Computed values

Ti6CuGa2 (space group P-62m, hexagonal) / r2SCAN / plasma frequency ωp: 1.91 eV / Fermi-surface rms average of vF: 1.78 ×10⁵ m/s / figure of merit ρ0λ: 26.2 ×10⁻¹⁶ Ω m² / minimum plasma frequency: 1.20 eV / largest principal plasma frequency: 2.83 eV / resistivity scaling figure of merit ρλ for the best axis: 12.9 ×10⁻¹⁶ Ω m²
ordered BaSn0.5Ge0.5 (space group P2_1/m, monoclinic) / r2SCAN / plasma frequency ωp: 1.74 eV / Fermi-surface rms average of vF: 4.15 ×10⁵ m/s / figure of merit ρ0λ: 76.0 ×10⁻¹⁶ Ω m² / minimum plasma frequency: 0.78 eV / largest principal plasma frequency: 2.36 eV / resistivity scaling figure of merit ρλ for the best axis: 45.2 ×10⁻¹⁶ Ω m²
ordered Ti2Ga2.5Al0.5 (space group P4/m, tetragonal) / r2SCAN / plasma frequency ωp: 3.64 eV / Fermi-surface rms average of vF: 3.75 ×10⁵ m/s / figure of merit ρ0λ: 15.1 ×10⁻¹⁶ Ω m² / minimum plasma frequency: 3.07 eV / largest principal plasma frequency: 3.89 eV / resistivity scaling figure of merit ρλ for the best axis: 14.0 ×10⁻¹⁶ Ω m²
Ir4Zn2InSn (space group P4/mmm, tetragonal) / r2SCAN / plasma frequency ωp: 5.29 eV / Fermi-surface rms average of vF: 9.97 ×10⁵ m/s / figure of merit ρ0λ: 19.1 ×10⁻¹⁶ Ω m² / minimum plasma frequency: 5.28 eV / largest principal plasma frequency: 5.29 eV / resistivity scaling figure of merit ρλ for the best axis: 19.1 ×10⁻¹⁶ Ω m²
Sc8CoAg2 (space group Cm) / r2SCAN / plasma frequency ωp: 1.77 eV / Fermi-surface rms average of vF: 2.01 ×10⁵ m/s / figure of merit ρ0λ: 34.2 ×10⁻¹⁶ Ω m² / minimum plasma frequency: 1.29 eV / largest principal plasma frequency: 2.30 eV / resistivity scaling figure of merit ρλ for the best axis: 22.7 ×10⁻¹⁶ Ω m²
Ti2CuSi2 (space group C2/m, monoclinic) / r2SCAN / plasma frequency ωp: 2.99 eV / Fermi-surface rms average of vF: 3.10 ×10⁵ m/s / figure of merit ρ0λ: 17.9 ×10⁻¹⁶ Ω m² / minimum plasma frequency: 2.71 eV / largest principal plasma frequency: 3.33 eV / resistivity scaling figure of merit ρλ for the best axis: 15.1 ×10⁻¹⁶ Ω m²
CuAsTeO6 (space group P-31c, trigonal) / r²SCAN+U / plasma frequency ωp: 0.39 eV / Fermi-surface rms average of vF: 1.81 ×10⁵ m/s / figure of merit ρ0λ: 795 ×10⁻¹⁶ Ω m² / minimum plasma frequency: 0.35 eV / largest principal plasma frequency: 0.41 eV / resistivity scaling figure of merit ρλ for the best axis: 773 ×10⁻¹⁶ Ω m²
CsTl5Bi2 (space group Immm, orthorhombic) / r²SCAN+rVV10 / plasma frequency ωp: 2.94 eV / Fermi-surface rms average of vF: 5.50 ×10⁵ m/s / figure of merit ρ0λ: 33.1 ×10⁻¹⁶ Ω m² / minimum plasma frequency: 2.86 eV / largest principal plasma frequency: 3.02 eV / resistivity scaling figure of merit ρλ for the best axis: 31.3 ×10⁻¹⁶ Ω m²
AgAu4Sb (space group Cmmm, orthorhombic) / r2SCAN / plasma frequency ωp: 6.73 eV / Fermi-surface rms average of vF: 10.2 ×10⁵ m/s / figure of merit ρ0λ: 11.7 ×10⁻¹⁶ Ω m² / minimum plasma frequency: 5.96 eV / largest principal plasma frequency: 7.45 eV / resistivity scaling figure of merit ρλ for the best axis: 9.56 ×10⁻¹⁶ Ω m²
MnAu6Al (space group I4/mmm, tetragonal) / r2SCAN / plasma frequency ωp: 6.84 eV / Fermi-surface rms average of vF: 10.3 ×10⁵ m/s / figure of merit ρ0λ: 11.3 ×10⁻¹⁶ Ω m² / minimum plasma frequency: 6.29 eV / largest principal plasma frequency: 7.09 eV / resistivity scaling figure of merit ρλ for the best axis: 10.5 ×10⁻¹⁶ Ω m²
SrCaPd2In4 (space group Amm2) / r2SCAN / plasma frequency ωp: 4.27 eV / Fermi-surface rms average of vF: 6.64 ×10⁵ m/s / figure of merit ρ0λ: 19.3 ×10⁻¹⁶ Ω m² / minimum plasma frequency: 3.79 eV / largest principal plasma frequency: 4.56 eV / resistivity scaling figure of merit ρλ for the best axis: 17.5 ×10⁻¹⁶ Ω m²
YNi4Sn6 (space group I-42m, tetragonal) / r2SCAN / plasma frequency ωp: 3.86 eV / Fermi-surface rms average of vF: 5.06 ×10⁵ m/s / figure of merit ρ0λ: 17.7 ×10⁻¹⁶ Ω m² / minimum plasma frequency: 3.25 eV / largest principal plasma frequency: 4.14 eV / resistivity scaling figure of merit ρλ for the best axis: 15.5 ×10⁻¹⁶ Ω m²
Co3InSn5 (space group C2/m) / r2SCAN / plasma frequency ωp: 3.27 eV / Fermi-surface rms average of vF: 7.49 ×10⁵ m/s / figure of merit ρ0λ: 36.3 ×10⁻¹⁶ Ω m² / minimum plasma frequency: 2.88 eV / largest principal plasma frequency: 3.90 eV / resistivity scaling figure of merit ρλ for the best axis: 26.2 ×10⁻¹⁶ Ω m²
MgZr2Ir9 (space group P4/mmm, tetragonal) / r2SCAN / plasma frequency ωp: 5.03 eV / Fermi-surface rms average of vF: 4.31 ×10⁵ m/s / figure of merit ρ0λ: 9.44 ×10⁻¹⁶ Ω m² / minimum plasma frequency: 4.00 eV / largest principal plasma frequency: 5.47 eV / resistivity scaling figure of merit ρλ for the best axis: 7.85 ×10⁻¹⁶ Ω m²
Sc8IrAl2 (space group Immm, orthorhombic) / r2SCAN / plasma frequency ωp: 2.37 eV / Fermi-surface rms average of vF: 2.43 ×10⁵ m/s / figure of merit ρ0λ: 23.0 ×10⁻¹⁶ Ω m² / minimum plasma frequency: 1.74 eV / largest principal plasma frequency: 2.80 eV / resistivity scaling figure of merit ρλ for the best axis: 16.8 ×10⁻¹⁶ Ω m²
Ta5VW4 (space group P4/mmm, tetragonal) / r2SCAN / plasma frequency ωp: 5.08 eV / Fermi-surface rms average of vF: 4.37 ×10⁵ m/s / figure of merit ρ0λ: 9.26 ×10⁻¹⁶ Ω m² / minimum plasma frequency: 3.79 eV / largest principal plasma frequency: 5.62 eV / resistivity scaling figure of merit ρλ for the best axis: 7.50 ×10⁻¹⁶ Ω m²
BaLaPt8B2 (space group P6/mmm, hexagonal) / r2SCAN / plasma frequency ωp: 3.66 eV / Fermi-surface rms average of vF: 5.75 ×10⁵ m/s / figure of merit ρ0λ: 22.5 ×10⁻¹⁶ Ω m² / minimum plasma frequency: 2.61 eV / largest principal plasma frequency: 5.16 eV / resistivity scaling figure of merit ρλ for the best axis: 12.3 ×10⁻¹⁶ Ω m²
La3Ir4Sn4 (space group I-43m, cubic) / r2SCAN / plasma frequency ωp: 0.88 eV / Fermi-surface rms average of vF: 2.36 ×10⁵ m/s / figure of merit ρ0λ: 160 ×10⁻¹⁶ Ω m² / current spin polarization: 95 %
Cu6TiGeS8 (space group F-43m) / r2SCAN / plasma frequency ωp: 1.54 eV / Fermi-surface rms average of vF: 1.31 ×10⁵ m/s / figure of merit ρ0λ: 30.3 ×10⁻¹⁶ Ω m²
Nb5VSb2 (space group P-4m2, tetragonal) / r2SCAN / plasma frequency ωp: 2.17 eV / Fermi-surface rms average of vF: 3.01 ×10⁵ m/s / figure of merit ρ0λ: 33.7 ×10⁻¹⁶ Ω m² / minimum plasma frequency: 2.06 eV / largest principal plasma frequency: 2.22 eV / resistivity scaling figure of merit ρλ for the best axis: 33.1 ×10⁻¹⁶ Ω m²
Ca2LaMg9 (space group R-3m, rhombohedral) / r2SCAN / plasma frequency ωp: 3.52 eV / Fermi-surface rms average of vF: 4.57 ×10⁵ m/s / figure of merit ρ0λ: 19.5 ×10⁻¹⁶ Ω m² / minimum plasma frequency: 3.46 eV / largest principal plasma frequency: 3.63 eV / resistivity scaling figure of merit ρλ for the best axis: 17.9 ×10⁻¹⁶ Ω m²
BaMgZn2Ga2 (space group P-3m1, trigonal) / r2SCAN / plasma frequency ωp: 4.60 eV / Fermi-surface rms average of vF: 6.44 ×10⁵ m/s / figure of merit ρ0λ: 15.9 ×10⁻¹⁶ Ω m² / minimum plasma frequency: 3.84 eV / largest principal plasma frequency: 4.94 eV / resistivity scaling figure of merit ρλ for the best axis: 14.4 ×10⁻¹⁶ Ω m²
LaTcSiN (space group P4/nmm) / r2SCAN / plasma frequency ωp: 3.75 eV / Fermi-surface rms average of vF: 4.93 ×10⁵ m/s / figure of merit ρ0λ: 18.0 ×10⁻¹⁶ Ω m² / minimum plasma frequency: 1.81 eV / largest principal plasma frequency: 4.41 eV / resistivity scaling figure of merit ρλ for the best axis: 12.9 ×10⁻¹⁶ Ω m²
KLiLaTe4 (space group P4/nmm, tetragonal) / r²SCAN+rVV10 / plasma frequency ωp: 4.55 eV / Fermi-surface rms average of vF: 9.27 ×10⁵ m/s / figure of merit ρ0λ: 27.6 ×10⁻¹⁶ Ω m² / minimum plasma frequency: 0.10 eV / largest principal plasma frequency: 5.57 eV / resistivity scaling figure of merit ρλ for the best axis: 18.4 ×10⁻¹⁶ Ω m²
MgPtZn (space group Amm2, orthorhombic) / r2SCAN / plasma frequency ωp: 5.88 eV / Fermi-surface rms average of vF: 9.19 ×10⁵ m/s / figure of merit ρ0λ: 13.5 ×10⁻¹⁶ Ω m² / minimum plasma frequency: 5.03 eV / largest principal plasma frequency: 6.88 eV / resistivity scaling figure of merit ρλ for the best axis: 10.1 ×10⁻¹⁶ Ω m²
Gd2InGe2 (space group P4/mbm, tetragonal) / r2SCAN / plasma frequency ωp: 3.04 eV / Fermi-surface rms average of vF: 4.09 ×10⁵ m/s / figure of merit ρ0λ: 23.0 ×10⁻¹⁶ Ω m² / minimum plasma frequency: 3.03 eV / largest principal plasma frequency: 3.06 eV / resistivity scaling figure of merit ρλ for the best axis: 21.6 ×10⁻¹⁶ Ω m²
NiAs-type AlAs (space group P6_3/mmc, hexagonal) / r2SCAN / plasma frequency ωp: 3.68 eV / Fermi-surface rms average of vF: 8.17 ×10⁵ m/s / figure of merit ρ0λ: 32.8 ×10⁻¹⁶ Ω m² / minimum plasma frequency: 3.41 eV / largest principal plasma frequency: 4.17 eV / resistivity scaling figure of merit ρλ for the best axis: 26.4 ×10⁻¹⁶ Ω m²
Sr2RuNbO6 (space group I4/m) / r2SCAN / plasma frequency ωp: 2.14 eV / Fermi-surface rms average of vF: 2.92 ×10⁵ m/s / figure of merit ρ0λ: 33.0 ×10⁻¹⁶ Ω m² / minimum plasma frequency: 1.88 eV / largest principal plasma frequency: 2.26 eV / resistivity scaling figure of merit ρλ for the best axis: 32.1 ×10⁻¹⁶ Ω m²
Bi2CuMnSe5 (space group Cmc2_1, orthorhombic) / r²SCAN+rVV10 / plasma frequency ωp: 1.29 eV / Fermi-surface rms average of vF: 2.11 ×10⁵ m/s / figure of merit ρ0λ: 66.7 ×10⁻¹⁶ Ω m² / minimum plasma frequency: 1.01 eV / largest principal plasma frequency: 1.50 eV / resistivity scaling figure of merit ρλ for the best axis: 49.8 ×10⁻¹⁶ Ω m²
FeIr2 (space group Cmcm) / r2SCAN / plasma frequency ωp: 3.49 eV / Fermi-surface rms average of vF: 2.77 ×10⁵ m/s / figure of merit ρ0λ: 12.4 ×10⁻¹⁶ Ω m² / minimum plasma frequency: 3.16 eV / largest principal plasma frequency: 4.06 eV / resistivity scaling figure of merit ρλ for the best axis: 9.74 ×10⁻¹⁶ Ω m²
Ni7GaP2 (space group I4/mmm, tetragonal) / r2SCAN / plasma frequency ωp: 4.02 eV / Fermi-surface rms average of vF: 3.72 ×10⁵ m/s / figure of merit ρ0λ: 13.7 ×10⁻¹⁶ Ω m² / minimum plasma frequency: 3.73 eV / largest principal plasma frequency: 4.16 eV / resistivity scaling figure of merit ρλ for the best axis: 12.3 ×10⁻¹⁶ Ω m²
BaAg4Ga2 (space group Cmmm, orthorhombic) / r2SCAN / plasma frequency ωp: 4.93 eV / Fermi-surface rms average of vF: 7.46 ×10⁵ m/s / figure of merit ρ0λ: 16.4 ×10⁻¹⁶ Ω m² / minimum plasma frequency: 4.63 eV / largest principal plasma frequency: 5.21 eV / resistivity scaling figure of merit ρλ for the best axis: 16.0 ×10⁻¹⁶ Ω m²